cesium sodium tantalum oxide (CsNa₂TaO₄) [P3₁21, No. 152] by r2SCAN => formation enthalpy -2.44 eV atom⁻¹